DFT results

unsaturated bond on a Ga atom bonded to three N atoms, close to the interface of Al₂O₃ on Al₀.₂₅Ga₀.₇₅N(0001), 0.9 Å into the Al0.25Ga0.75N from interface 1, the Ga face, (0001), of Al0.25Ga0.75N against Al2O3, total charge 0, reaction: Ga• + HCl → Ga-Cl + H; RPBE + transition-state theory with a kT/h prefactor (remark: one path at one site in one model; the released atom ends up bonded, not free; not checked against measurements); log10 of the zero-point-corrected reverse rate per second (at 125 °C) 6.9; log10 of the zero-point-corrected reverse rate per second (at 400 °C) 9.6
bare a-InGaZnO₄, C atom (in CH3; bonded to 3 H, and to O of the surface) of reacted AlMe2Cl (split into CH3AlCl (on O) and CH3 (on O)), coverage 0.86 per nm²; HSE06 ΔSCF on r2SCAN+rVV10 geometries (remark: its lab check passed, but had no case like this; one small patch, and a learned potential made the glass; other products may be lower); core-level C 1s binding energy (from the vacuum level of the adsorbate-free surface, calibrated to one measured line) 292.67 eV